DFT results

InGaZnO4 in a low-density amorphous state at 4.75 g/cm³, Ga atom (bonded to 4 O; 2.38 Å from the defect) at interstitial H (charge -1; as a hydroxyl; nearest metals Ga at 2.4 Å, In at 2.5 Å, Zn at 2.7 Å, In at 2.9 Å and In at 3.0 Å) / r²SCAN (remark: not checked against measurements; a learned potential made the glass; metals trap two of the electrons, and in HSE06 such forms are almost never as stable as charge +1; without the cell's charged background, about 0.2 eV higher per unit of positive charge; with the core hole its sign may differ) / initial-state contribution to the Ga 1s binding energy shift from the average over Ga atoms in the defect-free film: 0.05 eV / Ga 1s binding energy shift without final-state effects, relative to the same atom in the absence of the defect: 0.34 eV
2-atom Ir cluster on Ru(0001), with a full layer of H in fcc hollows, lowest-energy structure found, surface reactions included / r²SCAN+rVV10 (remark: this method missed its lab check; it reacts with the surface, and a lower structure may well be missing) / energy gain per atom on clustering of isolated adatoms (positive if clustering is favorable): 0.52 eV / E_f/atom, referenced to the bulk metal: 1.51 eV / binding energy per atom relative to free atoms (positive = bound): 6.07 eV
W(110) with 0.9 F/nm² on the terrace, etch step *WF2 + *F → WF3(g) (the W is an adatom, and takes F from the terrace), A = 1.13 nm² per surface cell / transition-state theory on RPBE//r²SCAN+rVV10 (remark: not checked against measurements; a higher saddle may lie on the way; the products lie above the transition state) / log10(k [s⁻¹]) of the activated step at 25 °C: 5.2 / log10(k [s⁻¹]) of the activated step at 250 °C: 8.6 / log10(k [s⁻¹]) of the activated step at 600 °C: 10.4
regular O atom near the interface of amorphous SiO2 on β-Ga2O3(-201), 3.1 Å into the amorphous SiO2 from interface 2, total charge +1, reaction: O-H → H on another O, sought towards the channel's middle / HISS + transition-state theory with a kT/h prefactor (remark: one path at one site in one model; not checked against measurements) / log10 kf (kf in s⁻¹, ZPE-corrected) at 125 °C: 9.1 / log10 kf (kf in s⁻¹, ZPE-corrected) at 400 °C: 10.9 / base-10 logarithm of the reverse rate constant (s⁻¹) including zero-point energy at 125 °C: 0.5 / base-10 logarithm of the reverse rate constant (s⁻¹) including zero-point energy at 400 °C: 5.8
4H-SiC(0001), with one H on each top Si atom, after adsorbing 6.1 HF per nm², A = 0.98 nm² per surface cell / r²SCAN+rVV10 (remark: a rebuilt layer, which a real surface needn't reach; on the hexagonally stacked one of this polytype's two terraces) / Q_Bader (mean, before modification) of surface Si that ends up bonded to 1 added H: 2.89 e / post-modification mean Bader charge of surface Si bound to 1 added H: 2.87 e / mean interatomic distance, prior to modification, along the Si–C back bonds that stay intact, for surface Si binding 1 added H: 1.885 Å / ⟨d(Si–C)⟩ of the intact back bonds after modification for surface Si bonded to 1 of the added H atoms: 1.867 Å
gas-phase dissociation C5Me5 → C10H14 (SMILES C=C1C(C)=C(C)C(C)=C1C) + H, parent molecule: pentamethylcyclopentadienyl radical / CCSD(T)//ωB97X-D3(BJ) (remark: not checked against measurements) / BDE at 0 K: 2.07 eV
dissociative ionization of gaseous Pt(C2H4)(CO)2 by electron impact to give Pt(C2H4)(CO) + CO⁺ + 2 e⁻ / ωB97M-V//ωB97X-D3(BJ) (remark: not checked against measurements) / 0 K thermochemical threshold energy: 15.55 eV
CH3NC adsorbed on Ni-terminated δ-Ni2Si(100) (axes b < a < c) / rev-vdW-DF2 (remark: this method missed its lab check) / formation energy (gas-phase references: CH4, NH3, H2): 2.43 eV
clean monoclinic HfO2(-111) surface, surface Hf atom (bonded to 6 O, and to F of the adsorbate; 0.8 Å below the adsorbate-free surface's top heavy atom) beside intact adsorbed MoF6, θ = 0.76 nm⁻² / r²SCAN on r²SCAN+rVV10 geometries (remark: at best metastable, as a reacted form is lower) / Q_Bader of Hf (ground state): 2.63 e / Bader atomic charge q(Hf) in the core-hole final state, hole charge counted: 2.80 e
the gas-phase dissociation IrCp(py)⁺ (rearranged) → IrCp⁺ + pyridine, py: pyridine / ωB97M-V//ωB97X-D3(BJ) (remark: not checked against measurements) / dissociation energy at 0 K: 3.22 eV
single gas-phase pair of neutral C and Tl atoms, lowest-energy state found, separate α and β spatial orbitals / scalar-relativistic r²SCAN / ⟨S²⟩ at 0.5 Å: 0.75 / ⟨S²⟩ at 0.6 Å: 0.76 / ⟨S²⟩ at 0.7 Å: 0.76 / ⟨S²⟩ at 0.8 Å: 0.75 / ⟨S²⟩ at 0.9 Å: 0.75 / ⟨S²⟩ at 1 Å: 0.75
amorphous In-Ga-Zn oxide (In:Ga:Zn = 1:4:1), O atom (neighbours Ga at 1.95 Å (which has 5 O), Ga at 1.99 Å (5 O), Ga at 2.01 Å (5 O), Ga at 2.08 Å (6 O)), defect-free, quenched sample 2 / HSE06 ΔSCF on r²SCAN geometries (remark: not checked against measurements; a learned potential made the glass) / ΔBE(O 1s) relative to the O mean in the defect-free film: 0.25 eV
anatase TiO2 with 2 Al for Ti and 1 O vacancy in 16 formula units, lowest arrangement found, stress-free, space group P2/m, the ideal anatase cell's axes a ≤ b, single domain at 0 K and fixed strain / r²SCAN+rVV10 with PBEsol's Born charges and ε∞ (remark: this method missed its lab check; its symmetry isn't settled) / secant permittivity along b between ±1 MV/cm: 50.5 / field-induced polarization along b at 1 MV/cm: 4.38 μC cm⁻² / b-axis energy storage density (ESD) at 1 MV/cm: 2.19 J/cm³
the aqueous reaction NH2OH + Ga(OH)2(NHGa(OH)2(H2O))(H2O) → Ga(OH)2(ONH2)(H2O) + Ga(OH)2(NH2)(H2O), undissociated molecules at 1 mol/L in pure water, no explicit solvent / r²SCAN-D4/SMD//B3LYP-D4 (remark: checked against only a few measurements) / G(products) − G(reactants) at 25 °C: -35.5 kJ/mol
Ti2AlC in #194, migration of the O interstitial / RPBE on rescaled r²SCAN geometries (remark: not checked against measurements; reaching this path from the most stable site may cost more) / Em in the (001) plane (w/o ZPE): 1.22 eV / activation energy for migration in the (001) plane including r2SCAN zero-point energy: 1.21 eV
Ir(111) with an adatom, reaction Ir* + 2 Hacac(g) → Ir(acac)2(g) + H2(g) at the added Ir atom (originally bonded to 3 Ir), 1.59 nm² cell / r²SCAN+rVV10 (remark: not checked against measurements) / energy of the overall reaction per atom removed: 0.61 eV
wurtzite-structure Ga0.75Sc0.25N with 2.08% of its cation sites occupied by Y, stress-free, one Ga35Sc12YN48 SQS, homogeneous ferroelectric reversal along the path through the layered-hexagonal nonpolar reference / r²SCAN+rVV10 (remark: not checked against measurements) / activation barrier for ferroelectric switching: 257.9 meV per formula unit / total energy change on polarization reversal with the dopant configuration frozen: 4.7 meV per formula unit
substrate-free 1L-GaSe with one adsorbed Au atom / HSE (remark: such sites, shapes and spins missed their lab check) / Δz of Au above the outermost atomic plane (q = 0): 2.24 Å / QB(Au) at q = 0: -0.13 e / total magnetic moment (spin only) in charge state -1: 0.0 μB / minimum Au–Se distance for defect charge -1: 2.95 Å / Δz of Au above the outermost atomic plane (q = -1): 2.08 Å / QB(Au) at q = -1: -0.43 e
pristine copper (111) substrate, Hf atom (bonded to 4 Cl, and to 4 Cu of the surface) of intact adsorbed HfCl4, θ = 1.14 nm⁻² / RPBE ΔSCF on r²SCAN+rVV10 geometries (remark: not checked against measurements; less sure for a transition metal in a compound) / Hf 4f7/2 chemical shift from hafnium bonded to 4 Cl in the free HfCl4 molecule, vacuum-referenced by adding the adsorbate-free surface's work function: -3.46 eV
gaseous SiMeCl3, name: trichloro(methyl)silane / binary-encounter-Bethe (BEB) theory on Hartree-Fock orbitals with an ωB97M-V threshold (remark: not checked against measurements) / total electron-impact ionization cross section Q_ion(12 eV): 0.0883 Å² / total electron-impact ionization cross section Q_ion(15 eV): 1.29 Å² / total electron-impact ionization cross section Q_ion(20 eV): 4.77 Å² / total electron-impact ionization cross section Q_ion(30 eV): 9.66 Å² / total electron-impact ionization cross section Q_ion(50 eV): 13.6 Å² / total electron-impact ionization cross section Q_ion(70 eV): 14.4 Å²
w-aluminium nitride, Al monovacancy, charge -1, spin 1, about Cs symmetry, nucleus: N with 4 Al at 1.89 to 1.93 Å, 2.88 Å from the atom with the most spin, mean of 3 alike / PBEsol on HSE06 geometries / ¹⁴N isotropic hyperfine coupling constant: 1.49 MHz / dipolar hyperfine coupling T of ¹⁴N (A∥ = A_iso + 2T): 1.08 MHz / ¹⁴N quadrupole coupling constant e²qQ/h: 0.13 MHz / net unpaired spin inside the atomic Voronoi polyhedron: 0.039 electrons
N_O defect in a-In-Ga-Zn-O with a cation ratio of In:Ga:Zn = 3:1:1, O site originally coordinated by Zn (2.07 Å) and three In (2.12, 2.16 and 2.22 Å) / r²SCAN (remark: a learned potential made the glass; not checked against measurements, and a related check on crystals missed; the RPA puts such levels lower in energy; one site in one model) / (+/-) thermodynamic transition level below the conduction band edge: 0.64 eV
gaseous SiEtCl⁺, doublet, cation of: chloro(ethyl)silicon / ωB97X-D3(BJ) / ZPE correction: 1.817 eV
reaction Mo(CH2CHCH2)Cp(CO)2(g) + 5/2 N2H4(g) → Mo(s) + CH2CCH2(g) + 5 HCN(g) + 2 CO(g) + 11/2 H2(g) / CCSD(T) with measured sublimation enthalpies / ΔHr at 298 K: 5.34 eV